DFT results

Within HSEsol, the (100) surface of YScGa (space group P4/nmm) (8.5 Å film) is found to have a vacuum work function of 2.8 eV.
Within r²SCAN, the (11$\bar{2}$0) AsHgSb surface (space group P3m1) (21.8 Å film) is found to have a vacuum work function of 4.3 eV.
the (001) RhV$_{4}$ surface (space group C2/m) (7.9 Å film) was studied in HISS, where its vacuum work function equals 3.9 eV.
the (110) Rh$_{5}$Ru$_{4}$ surface (space group I4/mmm) (11.3 Å film) was studied in PBEsol, where its vacuum work function equals 5.2 eV.